Q: What does transition-state theory with Eckart tunneling on PW6B95-D3(BJ)//ωB97X-D3(BJ) give for MoCl$_3$F$_3$ + HCl → MoCl$_4$F$_2$ + HF (gas-phase protonolysis) (remark: the same calculation in ωB97M-V missed its lab check on rates)?
A: The log10 rate constant (cm3 molecule-1 s-1, 100 °C, high-P limit) is -24.5, the log10 rate constant (cm3 molecule-1 s-1, 200 °C, high-P limit) is -22.2, the log10 rate constant (cm3 molecule-1 s-1, 300 °C, high-P limit) is -20.7 and the log10 rate constant (cm3 molecule-1 s-1, 400 °C, high-P limit) is -19.6.

Task: estimate the PBEsol ΔSCF on r²SCAN geometries result for an O vacancy defect neighboring Y-site Al in cubic Y$_2$O$_3$ (charge 0, on the Y site with 6 O at 2.25 to 2.33 Å, atom: Al with 3 O at 1.84 to 1.89 Å, part of the defect) (remark: such values missed their lab check, which had only other elements).
Answer: Al 2p core-level binding energy shift relative to substitutional Al on the Y site in charge state 0 -0.90 eV

Q: What does G0W0@ωB97X-D3(BJ)//ωB97X-D3(BJ) give for gaseous TiCl3(NMe2) (name: trichloro(dimethylamido)titanium) (remark: not checked against measurements)?
A: The ionization energy of occupied level 7, counted from the highest, degenerate levels grouped is 12.9 eV, the ionization energy of occupied level 8, counted from the highest, degenerate levels grouped is 13.2 eV, the ionization energy of occupied level 9, counted from the highest, degenerate levels grouped is 14.2 eV, the ionization energy of occupied level 10, counted from the highest, degenerate levels grouped is 14.8 eV, the ionization energy of occupied level 11, counted from the highest, degenerate levels grouped is 16.2 eV and the ionization energy of occupied level 12, counted from the highest, degenerate levels grouped is 16.5 eV.

Task: estimate the PW6B95-D3(BJ)//ωB97X-D3(BJ) result for the gas-phase protolysis Ti(CH3)2Cp2 + N2H4 → Ti(NH2NH)(CH3)Cp2 + CH4 (remark: the same calculation in ωB97M-V missed its lab check on transition metals' reaction enthalpies).
Answer: heat of reaction ΔH at 298 K -110.5 kJ/mol

Task: estimate the HISS + one-dimensional multiphonon theory with HSE06 coupling result for a Si vacancy defect neighboring C-site Cl in 4H-SiC (hk configuration, C(h) and Si(k) sites, total magnetic moment 1 μ_B for q = 0 and 0 μ_B for q = -1) (remark: from an extrapolated curve; other routes probably dominate; such values missed their lab check badly, and real capture can be far faster).
Answer: hole-capture cross section of the -1 charge state at 300 K, direct multiphonon process 5.2e-23 cm²

Q: What does DFT (r2SCAN) give for an O atom (bonded to 1 In and 3 Zn; 3.42 Å from the defect) at interstitial H (charge +1; as a hydroxyl; nearest metals Zn at 2.3 Å, Zn at 2.4 Å, Zn at 2.5 Å, Zn at 2.5 Å and Zn at 2.8 Å) in amorphous In-Zn oxide (In:Zn = 1:5) (remark: such values missed their lab check; a learned potential made the glass)?
A: The C_Q(¹⁷O) is 2.35 MHz and the electric field gradient asymmetry parameter is 0.60.

Q: What does DFT (r2SCAN) give for an O atom (bonded to 1 In, 1 Ga and 1 Zn; 3.98 Å from the defect) at an O vacancy holding two H (charge 0; as two H on metals; the missing O was bonded to 2 In, 1 Ga and 1 Zn; nearest metals Zn at 1.7 Å, Ga at 2.0 Å, In at 2.8 Å, In at 2.8 Å and In at 3.2 Å) in amorphous InGaZnO_x (In/Ga/Zn molar ratio 3/2/1) (remark: such values missed their lab check; a learned potential made the glass; includes a lasting rearrangement of the glass)?
A: The C_Q(¹⁷O) is 5.51 MHz and the electric field gradient asymmetry parameter is 0.50.

Q: What does DFT (r2SCAN) give for interstitial Mo in Al7BN8 (Cm) (an ordered alloy)?
A: The distance between Mo and its nearest neighbor B in the -2 charge state is 1.84 angstrom and the distance between Mo and its nearest neighbor B in the -3 charge state is 1.88 angstrom.

Task: estimate the DFT (r2SCAN) result for an In atom (bonded to 6 O; 3.28 Å from the defect) at an O vacancy holding two H (charge 0; as two H on metals; the missing O was bonded to 1 In and 2 Ga; nearest metals Ga at 2.0 Å, Ga at 2.2 Å, In at 2.7 Å, In at 3.4 Å and In at 3.6 Å) in amorphous InGaZnO_x (In/Ga/Zn molar ratio 3/1/1) (remark: such values missed their lab check, which had only other elements; a learned potential made the glass).
Answer: ¹¹⁵In C_Q 162 MHz and electric field gradient asymmetry parameter 0.50

Task: estimate the DFT (r2SCAN) result for an O atom (bonded to 3 In; 3.00 Å from the defect) at an O vacancy (charge 0; the missing O was bonded to 3 In; nearest metals In at 1.8 Å, In at 2.0 Å, In at 2.6 Å, In at 3.5 Å and In at 3.8 Å) in In$_2$O$_3$ (amorphous) (remark: such values missed their lab check; a learned potential made the glass; the structure isn't a minimum in HSE06).
Answer: C_Q(¹⁷O) 5.52 MHz and electric field gradient asymmetry parameter 0.40

Q: What does DFT (r2SCAN) give for an O atom (bonded to 1 Ga and 3 Zn; 3.09 Å from the defect) at an O vacancy (charge 0; the missing O was bonded to 1 Ga and 3 Zn; nearest metals Zn at 1.5 Å, Ga at 2.2 Å, Zn at 2.4 Å, Zn at 2.6 Å and Ga at 3.1 Å) in amorphous In-Ga-Zn oxide (In:Ga:Zn = 1:3:6) (remark: not checked against measurements; a learned potential made the glass; it may ionize in a larger cell; with the core hole its sign may differ)?
A: The initial-state oxygen 1s core-electron binding energy minus its mean value in the film without defects is 0.31 eV and the ΔE$_B$(O 1s, initial state) with respect to the same site in the defect-free cell is -0.04 eV.

Task: estimate the finite-field PBEsol result for those unreacted Si-H bonds that were held in place (7 per cell) around the step Si-H* + MoO2Cl2 → Si-MoO2Cl* + HCl on hydrogen-terminated silicon (110) with one hydrogen atom on every surface atom (cell area 1.3 nm²) (remark: not checked against measurements; another conformer than in r2SCAN+rVV10; each bond is taken as a local mode).
Answer: summed IR stretch intensity (before the step, E ⊥ surface) 55 km/mol

Q: What does harmonic transition-state theory on rev-vdW-DF2 give for the reaction Co(iPr-amd)2* → Co(iPr-amd)* + iPr-amd* on Si-terminated CoSi2(111) precovered with 6.1 Co per nm² (1.49 nm² cell, iPr-amd: N,N'-diisopropylacetamidinate) (remark: this method missed its lab check on clean surfaces' barriers; DFT didn't follow the whole path; may be too fast, as any rise to the separated fragments isn't counted)?
A: The log10 of the reaction probability per gas-surface collision at 300 °C is 0.0.

Task: estimate the hybrid DFT (HSE06) result for Hf-site Ta in polar orthorhombic HfO$_2$ (Pca2$_1$) (charge 0, spin 1/2, about C1 symmetry, nucleus: Ta with 7 O at 2.02 to 2.25 Å, part of the defect and with the most spin) (remark: the electron may be partly the host's own).
Answer: Voronoi atomic spin population ρ 0.709 electrons, s-orbital spin population in the atom's PAW sphere 0.081 electrons, l = 1 component of the spin population in the atom's PAW sphere 0.002 electrons, atomic d spin population ρ$_d$ (PAW sphere) 0.700 electrons and f-projected spin magnetization within the atom's PAW sphere 0.001 electrons

Q: What does LAK with a full core hole on r²SCAN geometries give for a hydroxyl's O at interstitial H (charge +1) in amorphous In-Zn-O with In:Zn = 1:3 (remark: such values missed their lab check; a learned potential made the glass; some sites include a lasting rearrangement of the glass)?
A: The ⟨E$_{onset}$⟩ of the O K edge (mean of 31 sites, σ$_{abs}$ = 0.25 Mb, broadening 1 eV, aligned to exp. ZnO peak) is 533.44 eV, the lowest site-resolved O K-edge NEXAFS onset (31 sites, threshold of 0.25 Mb, spectra broadened by 1 eV and calibrated to the experimental peak of ZnO) is 532.92 eV, the O K-edge onset (σ = 0.25 Mb, 1 eV broadening, calibrated to expt. ZnO peak, max. of 31 sites) is 533.96 eV, the 1σ(E$_{onset}$) for O K-edge absorption over 31 sites is 0.27 eV, the mean O K-edge leading-edge position at 0.25 Mb for the 6 sites with 2 In and 1 Zn in the first coordination shell (1 eV broadening, calibrated to the experimental ZnO peak position) is 533.31 eV and the mean O K-edge leading-edge position at 0.25 Mb for the 4 sites with 1 In and 1 Zn in the first coordination shell (1 eV broadening, calibrated to the experimental ZnO peak position) is 533.13 eV.

Task: estimate the PBEsol ΔSCF on r²SCAN+rVV10 geometries result for a C atom (bonded to N and 2 C; C-N 1.37 Å, C-C 1.40 to 1.41 Å) of intact adsorbed benzotriazole on hydroxylated monoclinic ZrO2(-111), with 4.5 bridging OH per nm² (coverage 0.75 per nm²) (remark: not checked against measurements; at best metastable, as a reacted form is lower; a bond of the surface opens).
Answer: core-level C 1s binding-energy shift (relative to C bonded to N and 2 C in gaseous benzotriazole, 1.38, 1.40 and 1.41 Å from its heavy neighbours) -0.66 eV

Q: What does HSE06 (partly with r²SCAN force constants) + T-matrix and Boltzmann transport give for As on O's site in ZnInGaO4 (R3m) (ordered model, (1 Ga + 3 Zn)-coordinated O site, neutral, 1 unpaired electron, averaged over directions) (remark: the same calculation in r2SCAN missed its lab check; leaves out scattering by the defect's spin or reorientation; rough, as it's largely extrapolated to long waves; the real, disordered material conducts heat much less well)?
A: The κ$_L$ at 300 K with 1 × 10²¹ defects/cm³ is 6.15 W/m-K.

Task: estimate the rev-vdW-DF2 result for loss of one Cl from adsorbed SiCl$_3$OC(CH$_3$)(CHC(CH$_3$)(O)) to adsorbed SiCl$_2$OC(CH$_3$)(CHC(CH$_3$)(O)) plus adsorbed Cl on Sc/Si-terminated ScSi(010) in the c < a < b setting (remark: this method missed its lab check; a lower, chelated state may have been missed; it probably has a faster way to split).
Answer: activation energy (E$_a$) relative to the adsorbed reactant state 0.08 eV

Q: What does a mean-field microkinetic model on r²SCAN+rVV10//rev-vdW-DF2 (worse than guessing on published processes) give for thermal TiSi$_2$ ALD with TiBr$_4$ in the first half-cycle and SiH$_2$I$_2$ in the second, on the Si termination of C49-TiSi$_2$(021) (a < c < b) (doses: 10 Pa for 2 s then 100 Pa for 10 s, with 5 s purges) (remark: this model missed its lab check; some by-products' volatility is assumed; etching; that may be false, as this functional puts deposition too far uphill)?
A: The net growth per cycle (GPC) of Si at 400 °C is -0.42 atoms/nm² and the net growth per cycle (GPC) of Ti at 400 °C is -0.21 atoms/nm².

Task: estimate the hybrid DFT (HSE06) result for Li in an interstitial position neighboring O-site N in α-quartz SiO$_2$ (P3$_2$21) (charge +1, spin 1/2, about C1 symmetry, nucleus: O with 2 Si at 1.61 to 1.62 Å, 2.65 Å from the atom with the most spin).
Answer: isotropic hyperfine parameter a for ¹⁷O -10.4 MHz, anisotropic ¹⁷O hyperfine coupling constant b (A∥ = a + 2b) -4.37 MHz, electric quadrupole interaction constant eQV_zz/h of O-17 -5.30 MHz, asymmetry parameter η 0.22, Voronoi atomic spin population ρ 0.023 electrons and s-orbital spin population in the atom's PAW sphere 0.001 electrons

Task: estimate the DFT (r2SCAN) result for an O atom (bonded to 4 Zn; to 5 Zn without the defect; 3.18 Å from the defect) at an O vacancy holding one H (charge +1; as H on metal; the missing O was bonded to 1 Ga and 2 Zn; nearest metals Zn at 1.7 Å, Zn at 1.9 Å, Ga at 2.4 Å, Zn at 2.8 Å and Zn at 2.8 Å) in amorphous Ga-Zn-O with Ga:Zn = 1:5 (remark: such values missed their lab check; a learned potential made the glass).
Answer: C_Q(¹⁷O) 4.40 MHz and electric field gradient asymmetry parameter 0.71

Q: What does HSE06-D3//r²SCAN+rVV10 give for N$_2$ adsorbed on the hydroxylated (0001) surface of wurtzite ZnO with 5.6 bridging OH per nm² (intact molecule, surface coverage 0.92 nm^-2) (remark: not checked against measurements; the slab has an unscreened polarization field)?
A: The adsorption energy (negative if bound) is -0.16 eV.

Task: estimate the r²SCAN+rVV10 on r²SCAN geometries result for an interstitial Ni atom in hydrogenated amorphous silicon containing 10 at.% hydrogen (E$_F$ at midgap) (remark: not checked against measurements; a learned potential made the glass).
Answer: charge state with the lowest formation energy 0.00 e

Task: estimate the RPBE result for diffusion of the interstitial F along the (112)[1-10] symmetric tilt grain boundary in C11b WSi2 (remark: not checked against measurements).
Answer: migration activation energy E$_a$,m parallel to [1$\bar{1}$0] 1.50 eV, migration activation energy E$_a$,m parallel to [11$\bar{1}$] 1.58 eV, minimum migration barrier over directions, relative to the bulk value 1.23 eV and migration barrier in the easiest direction minus the bulk's, plus the segregation energy -2.00 eV

Q: What does HISS give for a vacancy neighboring substitutional P in Ge (overall spin moment 1 μB when the defect charge is 0, 0 μB when it is -1) (remark: the spin is unsure; a lower electronic state was found; such values missed their lab check)?
A: The reorganization energy in charge state 0, from the optimized geometry of charge state -1 is 0.20 eV, the HR factor, q = 0, starting at the q = -1 geometry is 17, the ħω_eff, charge state q = 0, along the 0/-1 configuration coordinate is 12 meV, the reorganization energy in charge state -1, from the optimized geometry of charge state 0 is 0.24 eV, the HR factor, q = -1, starting at the q = 0 geometry is 17 and the ħω_eff, charge state q = -1, along the 0/-1 configuration coordinate is 14 meV.

Q: What does DFT-PBEsol give for monoclinic P21/c HfO$_2$ with 18.8% cation-site Pr doping and 4.69% of O sites vacant for charge compensation (fully relaxed, single Hf$_{26}$Pr$_6$O$_{61}$ SQS)?
A: The average low-frequency dielectric constant at constant strain is 19.3, the smallest principal static relative permittivity, strain-clamped is 17.0, the middle principal static relative permittivity at fixed strain is 19.5 and the highest principal static relative permittivity at constant strain is 21.4.

Q: What does DFT (r2SCAN) give for Hf-site Li in ZrHfO$_4$ (P2$_1$) (chemically ordered alloy)?
A: The Bader charge of the Li atom in charge state +1 is 0.91 e, the Bader charge of the Li atom in charge state 0 is 0.91 e, the Bader charge of the Li atom in charge state -1 is 0.91 e and the Bader charge of the Li atom in charge state -3 is 0.92 e.

Q: What does HSE06-D3(BJ)//r²SCAN+rVV10 give for the reaction N-H* + P(NMe2)3 → N-P(NMe2)2* + HNMe2 (first ligand exchange) on (0001) surface of β-Si$_3$N$_4$ covered with NH$_2$ (6.0 nm⁻²) and NH (6.0 nm⁻²) (1.50 nm² supercell)?
A: The computed gap between the highest occupied and lowest unoccupied levels of the unreacted thin slab (surface states included) is 4.14 eV, the vacuum-referenced highest occupied level of the unreacted slab is -4.87 eV, the slab LUMO energy relative to vacuum before the reaction step is -0.73 eV, the computed band gap of the thin slab at the transition state (surface states included) is 3.65 eV, the computed thin-slab band gap including surface states after the reaction and removal of any gaseous product is 4.16 eV and the slab HOMO energy vs. vacuum after reaction (any gas-phase product removed) is -4.97 eV.

Q: What does r²SCAN with semicore states give for an O atom (bonded to 1 In and 2 Ga at 1.83 to 2.13 Å) in amorphous InGaZnO_x (In/Ga/Zn molar ratio 1/4/1) (quenched structure 6, no defects) (remark: such values missed their lab check; a learned potential made the glass)?
A: The C_Q(¹⁷O) is 4.95 MHz.

Q: What does DFT (r2SCAN) give for the recoil ejection of Zn from the surface of bare zinc-blende ZnS(110) (T = 0 K, cell area A = 1.22 nm², outward recoil ⊥ surface, Zn bound to 3 substrate S atoms, height −0.56 Å relative to the topmost atom) (remark: not checked against measurements)?
A: The rigid dissociation energy for loss of neutral Zn (no atoms relaxed) is 5.37 eV.

Task: estimate the DFT-PBEsol result for wurtzite AlN co-doped with Li (4.17% of cation sites) and P (4.17% of cation sites) (zero stress, one Al$_{44}$Li$_2$P$_2$N$_{48}$ SQS supercell, best unconstrained minimum-energy path found for switching 48 f.u.) (remark: not checked against measurements).
Answer: ferroelectric switching barrier 82.0 meV per formula unit

Task: estimate the r²SCAN+rVV10 result for one O atom on free-standing monolayer 1H-MoS$_2$ with two S vacancies, one in each face and as close as they can be (at the transition state for permeation) (remark: bonds of the sheet break open).
Answer: computed E$_{gap}$(Γ) for a sheet supercell of 79 atoms 0.62 eV